When a neutral S vacancy (site 1 of 6) in Zn2MgS3 (Cm) (36-atom supercell, elemental reference states) is calculated with DFT-PBE, the formation energy E_f is 3.77 eV.
We ran rVV10 on Sb substituting for Pb in SnPbSSe (Pmc21) (12.5% Sb) and found that its unit-cell edge length a is 4.280 Å, its b-axis length is 4.376 Å, its unit-cell parameter c is 11.90 Å, its average bond length at the dopant site (6 nearest neighbors) is 3.021 Å and its ΔV/V (per-atom volumes) is -0.558 %.
When a neutral Ti vacancy in a sheet of TiMgSnTe4 (28-atom supercell) is calculated with DFT-r2SCAN, the DOS near EF (about ±0.4 eV) is 0.353 states/eV per atom.
We ran AM05 on GaAl2In3N6 (P31m) (remark: doubtful: it includes the strain energy of another functional's geometry) and found that its energy of mixing ΔE_mix (reference states: InGaN2 and InAlN2, both in space group P3m1) is -1.337 meV per atom.
We ran DFT (LDA) on a two-dimensional (2D) nanosheet of GaInO2 (R3m) (3-layer-thick film) (remark: doubtful) and found that its E_vac − E_CBM is 5.64 eV.
When a neutral Zn vacancy (site 4 of 4) in MgZn4O5 (R3m) (30-atom cell, from the pure elements) is calculated with MACE-MPA-0 (machine-learned potential), the formation energy E_f is 4.70 eV.
We ran DFT-PBEsol on TiGeO4 (010) (Cmmm) (slab thickness = 9.6 Å) and found that its E_vac − E_CBM is 6.73 eV.
We ran DFT-PBEsol on a Mg atom occupying an In lattice site in Fe3InO6 (R3) (1 out of 4) and found that its energy of substitution is -2.11 eV.
When SnCs2BrClI4 (I4mm) is calculated with HSE06@PBE, the computed band-gap energy is 1.02 eV.
When the (100) surface of Li2BaSi (Pmmn) (9.3 Å film) is calculated with DFT-PBE, the mean nearest-neighbor separation is 2.783 Å, the film thickness (nucleus to nucleus) is 7.093 Å and the shortest interatomic distance is 2.560 Å.
We ran DFT-PBE on Al2Nb3Hf3C4 (P-3m1) and found that its DOS near EF (about ±0.4 eV) is 0.318 states/eV per atom.
We ran WC on ScZr2N3 (Immm) and found that its DOS near EF (about ±0.4 eV) is 0.260 states/eV per atom.
We ran rev-vdW-DF2 on the (110) surface of rock-salt ZnO (Fm-3m) (15.1 Å film) and found that its E_vac − E_CBM is 5.36 eV. In the lab, ZnO (wurtzite, P63mc) shows an electron affinity of 4.35 eV.
We ran DFT-PBEsol on a Ta atom occupying a Zr lattice site in TiZr2N3 (P-3m1) (1 out of 8) and found that its energy of substitution is 1.51 eV.
We ran DFT-PBEsol on ilmenite NbLiO3 (0001) (slab thickness = 18.9 Å) and found that its surface energy per unit area is 0.28 J/m2.
We ran PET-OMat-S (machine-learned potential) on rock-salt ZrC (Fm-3m) and found that its formation energy from the elements is -0.92 eV/atom. As measured, it has a formation enthalpy of -48.5 kcal/mol (298 K).
We ran optB86b-vdW on BiSbTe3 (R3m) (remark: doubtful: it includes the strain energy of another functional's geometry) and found that its formation energy from the elements is -0.17 eV/atom.
When a two-dimensional (2D) nanosheet of Mo2WS3Se3 (Cm) (2-layer-thick film) is calculated with DFT-PBE, the direction-averaged hole mass mh (harmonic mean) is 1.186 m₀.
We ran DFT-PBE on the (110) surface of BC2N (P2221) (12.8 Å film) and found that its computed band-gap energy is 0.35 eV. In experiments on bulk BC2N (phase not stated), the band gap is 2.0 eV.
When a neutral Ba vacancy in a sheet of SnBaF4 (24-atom supercell) is calculated with DFT-PBEsol (remark: doubtful), the WF is 5.32 eV.
When a S atom occupying a Se lattice site in a sheet of GeSe (1 out of 18) is calculated with HSE06@PBE, the computed widest gap in the density of states around EF is 1.669 eV and the computed highest occupied to lowest unoccupied eigenvalue gap is 1.669 eV.
We ran DFT-PBE on alpha-Bi (0001) (slab thickness = 19.2 Å) (remark: doubtful: it includes the strain energy of another functional's geometry) and found that its surface energy per unit area is 0.16 J/m2. As measured, Bi (phase not stated) has a mean surface energy of 0.5 J/m² (513 K).
We ran DFT-PBE on SnZnO3 (001) (C2/m) (slab thickness = 22.6 Å) and found that its VBM depth below vacuum is 7.53 eV.
When the (110) surface of half-Heusler ScAuSn (F-43m) (9.2 Å film) is calculated with DFT (LDA), the WF is 4.02 eV.